Computed values

1. wurtzite zinc polonide, biaxial ε_∥ = +3%, (0001) plane: DFT-r2SCAN lattice parameter along the a axis 4.596 Å, lattice parameter c 7.229 Å, mass per unit volume 6.890 g/cc, average nearest-neighbor distance 2.749 Å, distance from zinc to the closest atom in its first coordination shell 2.749 Å, maximum first-shell bond length around zinc 2.791 Å [experiment: unstrained ZnPo (sphalerite, F-43m): density 7.2 g/cm³]